First-principles data

Calculations on orthorhombic Ga2SiO5 in #62 (-2% (010) biaxial strain) with GGA-PBE yield an atomic volume of 11 Å³/atom.
With r²SCAN, we obtain for a sheet of TaSe2 a density of states within about 0.2 eV of the Fermi energy of 0.566 states/eV per atom.
Calculations on HfGeSi2O8 in I-4m2 with GGA-PBE yield a calculated energy gap of 1.4 eV.
Calculations on rhombohedral In2Fe4NbTa in #166 with GGA-PBE yield an atomic volume of 14 Å³/atom.
Calculations on a two-dimensional (2D) nanosheet of ordered Sn0.5Ge0.5Se with HSE yield a calculated energy gap of 1.5 eV.
Calculations on MnFeCoGa in F-43m with GGA-PBEsol yield a formation energy from the elements of -0.1 eV per atom.
Calculations on tetragonal WO3 in #129 with PBE0@PBE yield a calculated energy gap of 2.8 eV. Experimentally, WO3 (P21/c) has a band gap of 2.75 eV.
Calculations on monoclinic ordered NbAs0.5P0.5 in #8 (uniaxial [001] strain of -2%) with GGA-PBEsol yield a calculated energy gap of 0.0 eV.
With MACE-MPA-0 (machine-learned potential), we obtain for rhombohedral ordered Ga0.5Al0.5P in #160 (+4.5% equibiaxial strain in (0001), other strain components zero) an E(ε) − E(0) of 52.20 meV/atom and a direction-averaged in-plane stress σip (positive for tension) of 8.118 GPa.
With PBE+D3(BJ), we obtain for triclinic ordered Se1.5S5.5As in #2 (uniaxial [001] strain of +0.8%) an a-axis length of 7.756 Å, a length of lattice vector b of 9.542 Å, a c-axis lattice parameter of 11.16 Å, a ρ_calc of 3.402 g/cm^3, a mean nearest-neighbour (NN) spacing of 2.195 Å and a shortest As–neighbor distance in the first coordination shell of 2.139 Å.
With optB88-vdW, we obtain for monoclinic MoNb3Si8 in #10 (cell parameters taken from W3MoSi8) a calculated energy gap of 0.0 eV.
Calculations on orthorhombic ordered ZnS0.25Te0.75 in #25 with PBEsol+D3 yield a calculated smallest direct gap of 1.088 eV.
Calculations on monoclinic AlGa2As2Sb in #8 (+1.5% shear, axes [001] and [010]) with GGA-PBE yield a mean nearest-neighbour (NN) spacing of 2.522 Å, a shortest Al–neighbor distance in the first coordination shell of 2.481 Å and a longest Al bond length in the first coordination shell of 2.683 Å.
With PET-OMat-S (machine-learned potential), we obtain for Ta2MoGeSi5 in Cm a formation energy from the elements of -0.4 eV per atom.
Calculations on CuAu-ordered Ga0.5Al0.5As in #115 (uniaxial [100] strain of -1.5%) with HSE06@PBE yield a calculated smallest direct gap of 1.941 eV.
With DFT-LDA, we obtain for trigonal Se in #152 (uniaxial [11-20] strain of -1%) (remark: doubtful: it relaxed to a cell whose proportions differ from the given one's by over 8%) a me* of 0.05 m0.
With GGA-PBEsol, we obtain for monoclinic VCr2As2I2 in #12 (-1% (001) biaxial strain) a density of states within about 0.2 eV of the Fermi energy of 0.440 states/eV per atom, a spin polarization ratio near the Fermi energy of 33.68 %, a maximum spin magnetic moment on a single atom of 2.893 Bohr magnetons, an E(ε) − E(0) of 1.223 meV/atom and a direction-averaged in-plane stress σip (positive for tension) of -0.843 GPa.
With DFT-LDA, we obtain for trigonal ordered ReSe1.25Te0.75 in #156 a density of states within about 0.4 eV of the Fermi energy of 0.781 states/eV per atom and a maximum spin magnetic moment on a single atom of 0.000 Bohr magnetons.
Calculations on HfCoPtSi2 in I-4m2 with r²SCAN (remark: doubtful: it includes the strain energy of another functional's geometry) yield a formation energy from the elements of -0.7 eV per atom.
Calculations on a sheet of CdCl2 (+3% uniaxial strain in its plane, at right angles to a shortest lattice vector, other dimensions held) with DFT-LDA yield a lowest zone-center optical phonon frequency (negative if imaginary) of 129.0 cm-1.
With HSE, we obtain for a two-dimensional (2D) nanosheet of Bi2SeTe2 an EA of 4.4 eV.
With GGA-PBE, we obtain for monoclinic SnCuAg2 in #6 (uniaxial [010] strain of -1.6%) a longest Ag bond length in the first coordination shell of 3.333 Å and an average transverse strain of 0.641 %.
With SevenNet-l3i5 (machine-learned potential), we obtain for monoclinic Al2NiRu in #4 a lowest zone-center optical phonon frequency (negative if imaginary) of 113.4 cm-1.
Calculations on zinc-blende AlP (at 1.5 GPa) with GGA-PBEsol (remark: without LO-TO splitting) yield a highest phonon wavenumber at q = 0 (without LO–TO splitting) of 444 cm-1. As measured, AlP (F-43m) at ambient pressure has a zone-centre TO phonon of 13.2 THz.